Simulation summary

In the lab, Co2NdB2 (I4/mmm) shows a saturation moment per atom of 0.252 μB. When Co<sub>2</sub>NdB<sub>2</sub> (I4/mmm) is calculated with DFT-r2SCAN (remark: 4f moments left out), the net spin moment is 0.00 μB/atom. We ran DFT-r2SCAN on the Al<sub>2</sub>Ti<sub>5</sub>(401) surface (C2/m) and found that its electron work function is 4.02 eV. We ran r2SCAN+U on Mn<sub>2</sub>La<sub>3</sub>Sb<sub>3</sub>O<sub>14</sub> (R-3m) and found that its ΔH<sub>f</sub> is -2.60 eV atom⁻¹. When Hf<sub>3</sub>B<sub>3</sub>C (Cmcm) is calculated with r2SCAN+rVV10, the average volume per atom is 11.5 Å3/atom. We ran DFT-r2SCAN on NiGeP (P2<sub>1</sub>/c) and found that its modulus of elasticity in shear is 77 GPa and its Young's modulus (Y) is 194 GPa. When tritin tetroxide (P2<sub>1</sub>/c) is calculated with r2SCAN, of the electrons alone, at long wavelengths, the birefringence is 0.132 and the index of refraction is 2.369. When the palladium(111) surface (Fm-3m) is calculated with BEEF-vdW, on RPBE's structures, the ΔE<sub>ads</sub> of H* (DFT, BEEF-vdW) is -0.39 eV, the ΔE<sub>ads</sub> of S* (DFT, BEEF-vdW) is -1.49 eV and the BEEF-vdW adsorption energy of H relative to that of S is 1.09 eV. When OsThB<sub>4</sub> (Cmmm) (spin-paired calculation) is calculated with r2SCAN+rVV10, the ρ<sub>calc</sub> is 11.74 g/cm³, the atomization energy per atom is 7.26 eV atom⁻¹ and the Fermi-level density of states is 0.234 per eV per atom. We ran r2SCAN+rVV10 on CoB<sub>12</sub>S<sub>11</sub>O<sub>54</sub> (P1) and found that its bulk modulus is 41 GPa. When V<sub>3</sub>GeN (Cmcm) is calculated with DFT-PBEsol, the net spin moment is 0.00 μB/atom. We ran DFT-r2SCAN on OsNb<sub>15</sub>B<sub>16</sub> (Cmm2) and found that its ρ<sub>calc</sub> is 8.07 g/cm³, its formation energy ΔE<sub>cp</sub> relative to the most competing phases is 32 meV atom⁻¹, its atomization energy per atom is 7.16 eV atom⁻¹ and its Fermi-level density of states is 0.32 per eV per atom. When the (111) surface of FeCoAl2 (P4/mmm) is calculated with DFT-r2SCAN, the E<sub>surf</sub> is 2.06 J m-2. We ran DFT-r2SCAN on the dicobalt boride(001) surface (I4/mcm) and found that its E<sub>surf</sub> is 2.79 J m-2. We ran DFT-r2SCAN on ZrSc<sub>7</sub>N<sub>8</sub> (Fm-3m) and found that its bulk modulus is 221 GPa. We ran derived from HSE06, and from the study of doping limits (r2SCAN, against HSE06's band edges) on rock-salt ScN (Fm-3m) and found that its width of the Fermi-level window between the doping limits is 3.82 eV. We ran DFT-r2SCAN on the CuNi<sub>6</sub>Zr<sub>2</sub>(11-1) surface (C2/m) (spin-paired calculation) and found that its E<sub>surf</sub> is 2.29 J m-2. We ran DFT-r2SCAN on Fe5Co4Ge (R-3m) and found that its ΔH<sub>f</sub> is -0.18 eV atom⁻¹. We ran DFT-r2SCAN on the Cd<sub>24</sub>Mg<sub>7</sub>CaTe<sub>32</sub>(010) surface (Fmm2) and found that its E<sub>surf</sub> is 0.30 J m-2. When the Zr<sub>4</sub>HfN(111) surface (C2/c) is calculated with DFT-r2SCAN, the E<sub>surf</sub> is 1.91 J m-2. When Al<sub>3</sub>NiHf<sub>2</sub> (R-3m) is calculated with DFT-r2SCAN, the average volume per atom is 16.1 Å3/atom. Experimentally, GaMnNi2 (Fm-3m) has a saturation moment per atom of 1.04 μB. When austenitic GaMnNi<sub>2</sub> is calculated with r2SCAN+rVV10, the net spin moment is 1.18 μB/atom. When Hg<sub>5</sub>Se (C2/m) is calculated with r2SCAN+rVV10, the modulus of elasticity in shear is 7 GPa and the Young's modulus (Y) is 20 GPa. As measured, In5CuSe4S4 (phase not stated) has a band gap of 1.3 eV (film, spray pyrolysis). We ran DFT-HSE06 on In<sub>5</sub>CuSe<sub>4</sub>S<sub>4</sub> (F-43m) and found that its calculated VBM–CBM gap is 1.02 eV. When Pt<sub>4</sub>Ti<sub>3</sub>Sb<sub>4</sub> (I-42m) is calculated with DFT-r2SCAN, the average volume per atom is 21.3 Å3/atom. We ran DFT-r2SCAN on the AlZn<sub>8</sub>Si<sub>7</sub>Sb<sub>16</sub>(211) surface (I-4) and found that its E<sub>surf</sub> is 0.71 J m-2. When TaCu<sub>3</sub>Te<sub>3</sub>S (R3m) is calculated with DFT-HSE06, the calculated E<sub>g</sub>^dir is 2.41 eV and the calculated band gap in the presence of spin-orbit coupling is 1.60 eV. We ran r2SCAN+U on barium tetratitanate (Pmmn) and found that its ΔH<sub>f</sub> is -3.35 eV atom⁻¹. We ran DFT-r2SCAN on Pb<sub>4</sub>Ag (Ccce) and found that its net spin moment is 0.00 μB/atom. When Ga<sub>2</sub>BaAs<sub>2</sub>O<sub>7</sub> (R32) is calculated with DFT-HSE06, the calculated E<sub>g</sub>^dir is 5.55 eV. We ran DFT-HSE06 on MoLuO<sub>4</sub>Cl (P-1) and found that its calculated E<sub>g</sub>^dir is 4.56 eV, its ρ<sub>calc</sub> is 5.19 g/cm³ and its formation energy ΔE<sub>cp</sub> relative to the most competing phases is 18 meV atom⁻¹. We ran DFT-HSE06 on TaTiN<sub>3</sub> (Pnma) and found that its calculated VBM–CBM gap is 0.54 eV. When chromium replacing phosphorus in beryllium diphosphide (C2/c) is calculated with the study of a defect (r2SCAN, against HSE06's band edges), the energy of formation of the defect with the Fermi energy at the gap centre, in the growth limit that favours it is 3.43 eV.